Simulation summary

1. CoO6RhSr [P312, #149], neutral native O interstitial (O(i)), simulation box of 27 atoms: DFT-r2SCAN N(E) within ~0.4 eV of EF 0.358 states/eV per atom, spin polarisation of the electronic states near the Fermi level -51.00 %, total magnetic moment per cell 9.999 μB, maximum atom-resolved spin moment 1.059 μB
2. Ag3Al4Ba2Ga [P-4m2, #115], Mg substituting for Ag (Mg(Ag)) (4-fold site), with 16.7% magnesium: r²SCAN+SOC N(E) within ~0.4 eV of EF 0.523 states/eV per atom
3. In2Al4N3P3 [P1], neutral In-on-Al antisite (site 1 of 4), 24-atom cell: MS-B86bl N(E) within ~0.4 eV of EF 0.097 states/eV per atom
4. Al3CoLa3Sn2 [P31m, #157], neutral Sn monovacancy (V(Sn)), simulation box of 27 atoms: DFT (LDA) N(E) within ~0.4 eV of EF 0.647 states/eV per atom
5. IrMgZn2 [I4/mmm, #139], Rh substituting for Ir (Rh(Ir)), 1/9 substitution: DFT-r2SCAN N(E) within ~0.4 eV of EF 0.332 states/eV per atom
6. InSrZn2 [R3m, #160], neutral interstitial B (B(i)), simulation box of 32 atoms: DFT-r2SCAN N(E) within ~0.4 eV of EF 0.436 states/eV per atom
7. CoGa6La [P4/mmm, #123], Al substituting for Ga (Al(Ga)) (next to 2 Co and 3 Ga), 1/24 substitution: DFT-r2SCAN N(E) within ~0.4 eV of EF 0.391 states/eV per atom
8. AsCdSbSn [R3m, #160]: DFT-HSE06 N(E) within ~0.4 eV of EF 0.049 states/eV per atom
9. Sc3TiN4 [Cmmm], C substituting for N (next to 5 Sc and 1 Ti), 1 in 16: DFT-PBEsol N(E) within ~0.4 eV of EF 0.159 states/eV per atom
10. PtSrZn [Pnma, #62]: DFT-HSE06 N(E) within ~0.4 eV of EF 0.276 states/eV per atom
11. Ni2RhSc4 [R-3m, #166], neutral Sc monovacancy (V(Sc)) (11-fold site), simulation box of 28 atoms: DFT-HSE06 N(E) within ~0.4 eV of EF 0.511 states/eV per atom
12. hexagonal B2V: DFT-HSE06 N(E) within ~0.4 eV of EF 0.275 states/eV per atom
13. Al2BaMgSi [Imm2, #44], neutral antisite Mg on the Al sublattice (Mg(Al)) (4-fold site), simulation box of 25 atoms: DFT-HSE06 N(E) within ~0.4 eV of EF 0.229 states/eV per atom
14. In2Mg5Pd [I4/mmm, #139]: HSE12s N(E) within ~0.4 eV of EF 0.374 states/eV per atom
15. MoSi2-type Au2Al [I4/mmm]: DFT-r2SCAN N(E) within ~0.4 eV of EF 0.226 states/eV per atom
16. Zr4FeNi [I422], Cu substituting for Ni, 1 in 4: DFT-HSE06 N(E) within ~0.4 eV of EF 0.729 states/eV per atom